Simulation summary

[r2SCAN meta-GGA] rutile germanium dioxide (P42/mnm), substitutional Nb on the Ge site (remark: this charge state isn't settled): shortest Nb–O separation, defect charge 0 = 1.98 Å, off-center displacement of Nb (charge state 0) = 0.00 Å